Calculations on the aqueous conversion of [Y(C4H3O6)(H2O)6] (capped square antiprismatic, singlet, ligand bound by 1 alcohol O and 2 carboxyl O, protonated at alcohol O) to [Y(C4H3O6)(H2O)5] (dodecahedral, singlet, ligand bound by 1 alcohol O and 2 carboxyl O, protonated at alcohol O) (balanced by liquid water; ligand, in any protonation state: L-tartrate) with PBE0-D3(BJ)/SMD//B3LYP-D4 with no outer waters (remark: not checked against measurements) yield a standard Gibbs energy difference (products − reactants) at 25 °C of -14.7 kJ mol⁻¹.
Calculations on the reaction HCOOH* → CHOH* + O* on Ru(0001) precovered with 5.9 CH3 per nm² (1.02 nm² cell) with optB88-vdW//rev-vdW-DF2 (remark: not checked against measurements; an adsorbed state may be short-lived) yield a reaction energy E_rxn, non-interacting separate adsorbates of -0.14 eV.
Calculations on Mo thermal ALD on Mo(111) with MoO2Cl2 as the precursor and H2O as the co-reactant (doses: 10 Pa for 2 s then 100 Pa for 10 s, with 5 s purges) with a mean-field microkinetic model on RPBE//rev-vdW-DF2 (worse than guessing on published processes) (remark: this model missed its lab check; a real surface may go on oxidising; saturation is unsure, as dense layers rebuild the surface; etching, with solid Mo4O11 favoured; that may be false, as this functional puts deposition too far uphill; the outcome rests on a by-product's vapour pressure, which is very unsure; etching may be this functional's error) yield a net growth per cycle (GPC) of Mo at 300 °C of -0.15 atoms/nm².
With r2SCAN meta-GGA, we obtain for an O atom (bonded to 2 Ga and 1 Zn; 2.93 Å from the defect) at an O vacancy (charge 0; the missing O was bonded to 2 Ga and 1 Zn; nearest metals Ga at 1.5 Å, Ga at 1.6 Å, Zn at 2.4 Å, Zn at 3.1 Å and Ga at 3.2 Å) in non-crystalline Ga-Zn oxide of metal composition Ga:Zn = 2:1 (remark: not checked against measurements; a learned potential made the glass; with the core hole its sign may differ) an O 1s binding energy shift without final-state effects, relative to the O average in the defect-free film of -0.48 eV and an O 1s binding energy shift in the initial-state approximation, relative to the same atom without the defect of -0.22 eV.
With rev-vdW-DF2, we obtain for an ordered monolayer of the sulfonic acid C10H5F17O3S (R-SO3H → RSO3* + H*, R = 1H,1H,2H,2H-perfluorodecyl, H* on a surface anion) on uncoated GaN(10-10) substrate (2.03 molecules/nm², 1 per cell) (remark: this kind of calculation missed its lab check; such tilts were far too large) a polar angle of the tail axis measured from the substrate normal of 57 degrees.
Calculations on (001)-oriented tetragonal P4mm PbTiO3 sandwiched between SrO-terminated SrRuO3(001) (bottom) and Pd(001) (top), with the electrodes shorted (17 cation planes thick, ending in TiO2, cubic perovskite SrRuO3 and fcc Pd strained to fit the film, abrupt single-domain model, polarized toward the top interface, planes counted from the interface that the polarization points away from) with r2SCAN+rVV10 (remark: not checked against measurements) yield a layer-resolved density of states at EF for cation layer 13 of 0.0010 per eV per cation, a layer-resolved density of states at EF for cation layer 14 of 0.00051 per eV per cation, a layer-resolved density of states at EF for cation layer 15 of 0.024 per eV per cation, a layer-resolved density of states at EF for cation layer 16 of 0.020 per eV per cation and a layer-resolved density of states at EF for cation layer 17 of 0.10 per eV per cation.
Calculations on the gas-phase oxidative addition of CH4 to Mo(CH2CHCHCH2)2 to form MoH(CH2CHCHCH2)2(CH3) with transition-state theory with Eckart tunneling on r2SCAN-D4//ωB97X-D3(BJ) (remark: the same calculation in ωB97M-V missed its lab check on rates; one step's saddle wasn't found in DFT; needs a change of spin, so may be far slower; another path, which needs no crossing of spins, may set the rate; may be far slower at low pressure) yield a log10 of the HPL rate coefficient (cm³ molecule⁻¹ s⁻¹) on the singlet PES at 100 °C of -16.6, a log10 of the HPL rate coefficient (cm³ molecule⁻¹ s⁻¹) on the singlet PES at 200 °C of -16.1, a log10 of the HPL rate coefficient (cm³ molecule⁻¹ s⁻¹) on the singlet PES at 300 °C of -15.7 and a log10 of the HPL rate coefficient (cm³ molecule⁻¹ s⁻¹) on the singlet PES at 400 °C of -15.4.
Calculations on a single Ni adatom at an A step (with a square microfacet) of Mg(0001) with r2SCAN+rVV10 (remark: this method missed its lab check on metal adatoms; one such structure, met by chance) yield an adsorption energy from the isolated gas-phase atom, surface-incorporated or rearranged configuration of -4.443 eV.
With r2SCAN with a full core hole, we obtain for an O atom (neighbours Ga at 1.88 Å (which has 4 O), In at 2.07 Å (4 O), Zn at 2.09 Å (4 O), Ga at 2.11 Å (5 O); 2.47 Å from the defect) at an O vacancy (charge +2; the missing O was bonded to 2 In, 1 Ga and 1 Zn; nearest metals Ga at 2.1 Å, In at 2.3 Å, Zn at 2.6 Å, In at 3.1 Å and Zn at 3.3 Å) in amorphous oxide with a metal composition of In:Ga:Zn = 1:2:1 (remark: such values missed their lab check; a learned potential made the glass) a chemical shift of the O K absorption edge onset vs. the same atom with the defect absent of -0.58 eV and an O K-edge XANES centroid shift (same atom, with defect minus without) of -0.34 eV.
With PBEsol on HSE06 geometries, we obtain for an O vacancy (charge 0; 0.1 Å into the amorphous HfO2 from the interface; nearest its centre are Zn at 1.5 Å, Hf at 2.0 Å and O at 2.1 Å) in a stack of amorphous HfO2 on amorphous In3GaZn2O8 (remark: atoms' shifts narrowly missed their lab check; one small model of the interface) a defect-induced initial-state ΔEB(In 3d) for one atom at a distance of 3.5 Å from the defect center of -0.04 eV, a defect-induced O 1s core-level binding energy shift (initial-state approximation, single atom at 3.6 Å from the defect centre, lower-valued of 2 groups there) of -0.32 eV, a defect-induced initial-state O 1s binding-energy shift for one atom 3.6 Å from the defect center (higher-valued of 2 site types at that distance) of 0.03 eV and a defect-induced initial-state ΔEB(O 1s) for one atom at a distance of 3.7 Å from the defect center of 0.01 eV.
With DD-RSH-CAM, we obtain for Na_Ge in ordered GeSe0.25S0.75 [P-1, #2] (atomically ordered alloy, substitution at the 2i Wyckoff site, 3 neighbouring S atoms, average site–S distance 2.44 Å) (remark: this method missed its lab check) a highest stable charge q of 0.00 e and a lowest stable charge state of -1 e.
With vdW-DF2, we obtain for GaMe3 adsorbed on bare Ni(100) (coverage 1.04 per nm², reacted: split into GaCH3 (on Ni) and 2 × CH3 (on Ni), 2 Ga-C bonds opened) (remark: the same calculation in r2SCAN+rVV10 missed its lab check; other products may be lower) an energy change on reactive adsorption of the gas-phase molecule (negative if exothermic) of -1.30 eV.
Calculations on one Ar atom in amorphous phase of MgAl2O4 (at one cell's bottleneck, in a ring of 4 Al, 1 Mg and 5 O atoms, centred 1.57 Å from the nearest atom of the undisturbed glass, closest contact Ar to O 2.48 Å, at the transition state) with r2SCAN+rVV10 (remark: a learned potential made the glass; bonds of the glass change; a lower path may be missing) yield a Bader topological charge of Ar of -0.08 e, a Δr_max of the host atoms of 0.92 angstrom and a strain energy E_strain of the host glass of 2.12 eV.
With ωB97M-V/SMD//B3LYP-D4, we obtain for the aqueous cleavage of the Si-O bond of Si(OH)3-OAs(OH)2 (a cluster model of arsenic-doped oxide) by HF with H3PO4 (1 M pre-complexed etchant, +3 explicit H2O, associative route) (remark: this method missed its lab check) an electronic complexation energy (reactant complex minus separated reactants) of -57.8 kJ mol⁻¹, a ΔE_elec of TS1 (Si–F formation, H transfer) vs. separated reactants of -23.0 kJ mol⁻¹, a ΔE_elec of the first intermediate (adduct) vs. separated reactants of -50.5 kJ mol⁻¹, an Eel(TS2, H transfer) − Eel(separated reactants) of -41.4 kJ mol⁻¹, a ΔE_elec of INT2 (adduct) vs. separated reactants of -50.6 kJ mol⁻¹ and an electronic energy of the silicon–oxygen bond cleavage transition state (TS3) referenced to the infinitely separated reactants of -41.2 kJ mol⁻¹.
With r2SCAN on HSE06 geometries, we obtain for Nb on Zr's site in monoclinic ZrO2 [P21/c] (charge 0, spin 1/2, about C1 symmetry) a total spin-up minus spin-down population of the Nb atoms of 0.74 electrons, a total spin-up minus spin-down population of the O atoms of 0.19 electrons and a total spin-up minus spin-down population of the Zr atoms of 0.07 electrons.
With r2SCAN+rVV10, we obtain for NaCl-type GaN with 25% Be and 25% Si substitution on the cation sublattice (zero external stress, random alloy modelled by one Ga24Be12Si12N48 SQS) an effective CN of Ga of 5.3, a mean bond length around Ga of 2.056 angstrom, an effective CN of Si of 5.3, a mean bond length around Si of 1.887 angstrom, an effective CN of Be of 3.1 and a mean bond length around Be of 1.716 angstrom.
With PBE0-D3(BJ)/SMD//B3LYP-D4, we obtain for the aqueous cleavage of the Si-N bond of Si(NH2)F2-NHSiH3 (a cluster model of silicon nitride) by HF with HCl (3 further explicit waters, etchant at 1 mol/L, its parts already together, associative path) (remark: this method missed its lab check; in ωB97M-V/SMD it lies below a neighboring minimum, so is no barrier from that side) a ΔG(isolated reactants → TS3) at 25 °C with the Si-O bond forming in TS3 of -39.8 kJ mol⁻¹.
Calculations on an O atom (neighbours Ga at 2.03 Å (which has 5 O), In at 2.08 Å (4 O), In at 2.14 Å (6 O); 2.39 Å from the defect) at an O vacancy (charge +2; the missing O was bonded to 4 In; nearest metals In at 2.2 Å, In at 2.4 Å, In at 2.6 Å, In at 2.7 Å and In at 3.5 Å) in amorphous In-Ga oxide (In:Ga = 2:1) (1 eV broadening, energy scale calibrated to ZnO's measured peak) with r2SCAN with a full core hole (remark: such values missed their lab check; a learned potential made the glass) yield an O K-edge XANES onset energy at σ = 0.25 Mb of 530.87 eV, a centre of gravity of the oxygen K-edge X-ray absorption spectrum over 528–548 eV of 538.67 eV, a photon energy of the 1st of 4 absorption maxima at the oxygen K edge of 532.1 eV, an energy of the 2nd of 4 maxima in the oxygen K-edge X-ray absorption spectrum of 534.3 eV, an energy of the 3rd of 4 peaks in the O K-edge XAS spectrum of 541.0 eV and an energy position of peak 4 of 4 in the O K-edge X-ray absorption near-edge structure of 544.0 eV.
With HSE06 on r2SCAN geometries, we obtain for carbon on the indium sublattice at the In-core 30° Shockley partial dislocation in InP [F-43m, #216] (Burgers vector 1/6⟨112⟩, line along ⟨110⟩, glide plane (111), core structure: glide set, with its core atoms paired along the line, one defect per 16.7 Å of line) (remark: the same calculation in r2SCAN missed its lab check in Si) a binding energy to the dislocation in charge state 0 (positive = attractive) of 1.51 eV.
Calculations on the Nb_Hf–O_i pair in monoclinic HfO2 [P21/c, #14] (charge -1, atom: Nb with 8 O at 1.94 to 2.44 Å, part of the defect) with r2SCAN ΔSCF (remark: such values missed their lab check, which had only other elements) yield a Nb 3d core-level binding energy shift relative to substitutional Nb on the Hf site in charge state +1 of -0.81 eV, an initial-state Nb 3d binding-energy shift with respect to the Nb_Hf defect with charge +1 of -0.74 eV and a core-hole screening contribution to the Nb 3d binding-energy shift with respect to substitutional Nb_Hf with charge +1 of -0.07 eV.
With HISS + one-dimensional multiphonon theory with HSE06 coupling, we obtain for the S_C–V_C pair in diamond (C) (μ_tot(q = -1) = 1 μB, μ_tot(q = -2) = 0 μB) (remark: other routes probably dominate; such values missed their lab check badly, and real capture can be far faster) a direct multiphonon electron capture cross-section at 300 K, charge state -1 of 8.6e-23 cm².
Calculations on CCHCHCHC_ads on iridium (100) with rev-vdW-DF2 yield a q_ads (Bader) of -0.62 e, a Δφ on adsorption at 1.19 nm² per adsorbate of -0.76 eV and a highest harmonic wavenumber of the adsorbate of 3077 cm^-1.
Calculations on Rh_2 on fully CH3-terminated Si(111) (one CH3 on each top Si atom) (unreacted on the surface) with HSE06+D3(BJ)//r2SCAN+rVV10 (remark: the same calculation in r2SCAN+rVV10 missed its lab check; may include a change of the surface itself; an atom lies within the surface; the lowest form lies wholly beneath the top layer; the two forms lie at unlike depths, so it's no preference of shape) yield an energy of the heaped or upright form relative to the flat-lying form of 5.76 eV.
Calculations on a Ga atom (bonded to 4 O; 3.65 Å from the defect) at interstitial H (charge -1; as a hydroxyl; nearest metals Ga at 2.5 Å, In at 2.7 Å, In at 2.9 Å, In at 2.9 Å and In at 3.0 Å) in amorphous oxide with a metal composition of In:Ga:Zn = 3:2:1 with r2SCAN meta-GGA (remark: such values missed their lab check; a learned potential made the glass; it may ionize in a larger cell; metals trap two of the electrons, and in HSE06 such forms are almost never as stable as charge +1; includes a lasting rearrangement of the glass) yield a ⁷¹Ga QCC (C_Q) of -13.7 MHz and an electric field gradient asymmetry parameter of 0.74.
Calculations on N_i near the a-Al2O3/a-InGaZnO4 interface (1.1 Å into the amorphous InGaZnO4 from interface 1, bonded to 1 Ga + 2 O at charge +3, bonded to 1 Al + 1 Ga + 1 O + 1 Zn at charge -1) with HSE06 hybrid DFT (remark: one site in one model; the glass itself may hold the carrier; a lower electronic state wasn't relaxed; not converged with the cell's size; this method missed its lab check; includes rebonding) yield an offset ΔQ of the potential energy minima in the configuration coordinate diagram, +3/+1 of 20.2 amu^½ Å.
Calculations on a lone Cl atom on free-standing graphene missing two adjacent carbon atoms (TS geometry for crossing the membrane) with r2SCAN+rVV10 (remark: bonds of the sheet break open) yield a net spin magnetisation of 1 μB.
Calculations on a single Fe adatom at an A step (with a square microfacet) of Re(0001) with GGA-PBEsol (remark: the same calculation in r2SCAN+rVV10 missed its lab check on barriers) yield a hop barrier on the terrace at the top of the step of 0.335 eV, a diffusion barrier for hopping along the lower step edge of 0.843 eV, a descent saddle-point energy for the exchange mechanism, relative to the upper-edge adsorption site of 0.695 eV and a Schwoebel barrier for exchange at the step edge (descent saddle less terrace saddle) of 0.469 eV.
With r2SCAN with HSE06 band edges, we obtain for C on P's site in GaAl3P4 [P-43m] (an ordered alloy, in the growth that favours it most, with chemical potentials relative to the elements of 0 eV for C and -1.05 eV for P) (remark: not checked against measurements) a formation energy at the VBM for charge state -1 of 2.36 eV and a defect formation energy at mid-gap of 1.21 eV.
Calculations on aqueous-phase Si–O bond scission in the SiO2 cluster model Si(OSiH3)(OH)2-OH by HF in the presence of HCl (1 M pre-complexed etchant, +3 explicit H2O, associative route) with ωB97M-V/C-PCM//B3LYP-D4 (remark: this method missed its lab check) yield a free energy of activation ΔG_act (25 °C, max. rise from reactants or any prior minimum) of 63.2 kJ mol⁻¹ and a log10 k (Eyring, per bond, k in s⁻¹, 25 °C, 1 M preassociated etchant) of 1.7.
Calculations on the Li_Zn–Mg_Zn pair in InGaZnO4 [P2/m, #10] (Ga and Zn ordered in rows, charge 0, spin 1/2, about C1 symmetry, nucleus: Li with 4 O at 1.94 to 2.03 Å, part of the defect, 2.03 Å from the atom with the most spin) with DD-PBE0 on HSE06 geometries yield an isotropic HFCC of ⁷Li of -2.95 MHz, a dipolar HFCC A_dip of ⁷Li (A∥ = A_iso + 2A_dip) of 2.53 MHz, a ⁷Li quadrupole coupling constant (QCC) of -0.13 MHz and a net spin within the atom's Voronoi cell of -0.005 electrons.
Calculations on thermal ALD of Ni2Si on Ni-terminated δ-Ni2Si(100) (axes b < a < c) from Ni(EtCp)2, then SiH2I2 (doses: 10 Pa for 2 s then 100 Pa for 10 s, with 5 s purges) with a mean-field microkinetic model on r2SCAN+rVV10//rev-vdW-DF2 (worse than guessing on published processes) (remark: this model missed its lab check; growth from the precursor alone may be false; the model has no sink for the precursor's carbon, so any that stays limits growth; some by-products' volatility is assumed; saturation is unsure, as dense layers rebuild the surface; no growth of Ni2Si, with solid C favoured; that may be false, as this functional puts deposition too far uphill) yield a net growth per cycle (GPC) of Ni at 200 °C of 0.0073 atoms/nm², a net growth per cycle (GPC) of Si at 200 °C of 0.015 atoms/nm², a net growth per cycle (GPC) of Ni at 300 °C of 0.0053 atoms/nm², a net growth per cycle (GPC) of Si at 300 °C of 0.011 atoms/nm², a net growth per cycle (GPC) of Ni at 400 °C of 0.00 atoms/nm² and a net growth per cycle (GPC) of Si at 400 °C of 0.00 atoms/nm².
Calculations on O_i in ordered ZnSe0.25S0.75 [P-43m, #215] (ordered structure, atoms exchanged with the bulk elements) with r2SCAN with HSE06 band edges (remark: a lower state may be missing; not checked against measurements) yield a defect formation energy at mid-gap of 0.12 eV and a most stable charge state with the Fermi level at midgap of 0.00 e.